With r2SCAN, we obtain for a (101) slab of Ta₄RhCo (space group P4/mcc) (slab thickness = 7.8 Å) a mean distance to the closest neighbouring atom of 2.512 angstrom, a slab thickness between the outermost nuclei of 6.311 angstrom and a minimum interatomic distance of 2.372 angstrom.

Calculations on Ca incorporated on the Mg sublattice (Ca_Mg) in Li₂MgCl₄ (space group Cmmm) (site fraction 1/4) with PBEsol yield a computed width of the largest electronic gap close to E_F of 5.764 eV and a computed energy of the lowest unoccupied state relative to the highest occupied state of 5.764 eV.

Calculations on a (101̄0) slab of Mg₃Y₃PtSi₂ (space group P6̄2m) (slab thickness = 6.2 Å) with HISS+SOC yield a computed band gap of 0.00 eV.

With r2SCAN, we obtain for K incorporated on the Ba sublattice (K_Ba) in BaPdAlSi₂ (space group I4̄m2) (site fraction 1/5) a cell length a of 4.307 angstrom, a c lattice constant of 10.75 angstrom, a ⟨d⟩ from the doped site to its 16 NNs of 3.361 angstrom and a relative variation of the volume per atom of -0.955 %.

Calculations on NbCoAl₅ (space group P4/mmm) with r2SCAN+rVV10 yield a density of states N(E) averaged over approximately E_F ± 0.4 eV of 0.449 states/eV per atom.

Calculations on a neutral N interstitial in Zr3N2S (space group P63/mmc) (48-atom cell) with r2SCAN+rVV10 yield a density of states N(E) averaged over approximately E_F ± 0.4 eV of 0.318 states/eV per atom.

Calculations on Mg incorporated on the Co sublattice (Mg_Co) in Ca₃ScCoO₆ (space group R3̄c) (site fraction 1/4) with HSE06 (remark: doubtful) yield a computed width of the largest electronic gap close to E_F of 1.912 eV.

With PBEsol, we obtain for Au incorporated on the Ir sublattice (Au_Ir) in IrGe₄ (space group P3₁21) (site fraction 1/6) a density of states N(E) averaged over approximately E_F ± 0.4 eV of 0.235 states/eV per atom.

With r2SCAN, we obtain for Co₂NiCu₂ (space group I4mm) a computed band gap of 0.00 eV.

Calculations on the (100) surface of AgCu2PSe4 (space group I-42m) (8.6 Å film) with PBEsol yield an EA of 4.35 eV.

With AM05, we obtain for Zn incorporated on the Cu sublattice (Zn_Cu) (4-fold site) in Ca₂MgCu₃As₄ (space group P4̄m2) (site fraction 1/12) a density of states N(E) averaged over approximately E_F ± 0.4 eV of 0.140 states/eV per atom.

Calculations on a (112̄0) slab of CoPtNi₃ (space group R3m) (slab thickness = 7.7 Å) with EAM (force field) yield a surface energy σ of 2.26 J/m^2.

Calculations on a neutral vacancy on the Sb sublattice (V_Sb) in Cs₂Li₄AsSb (space group Pmm2) (supercell size: 32 atoms) with AM05 (remark: doubtful: the moment doesn't fit the electron count, so bands are partly filled on this k-mesh) yield a computed width of the largest electronic gap close to E_F of 0.494 eV and a computed energy of the lowest unoccupied state relative to the highest occupied state of 0.000 eV.

Calculations on a (100) slab of Mn₃Co₄Ga (space group I4/mmm) (slab thickness = 6.0 Å) with HSEsol yield a density of states N(E) averaged over approximately E_F ± 0.2 eV of 0.306 states/eV per atom, a spin polarization near E_F of 3.54 % and a maximum site-projected spin moment of 3.886 μ_B.

With LDA, we obtain for Mg₆ZnAl (space group P6̄m2) a density of states N(E) averaged over approximately E_F ± 0.4 eV of 0.356 states/eV per atom.

With HSE03, we obtain for Ca2Pt3PdGe4 (space group P-4m2) a density of states N(E) averaged over approximately E_F ± 0.4 eV of 0.378 states/eV per atom.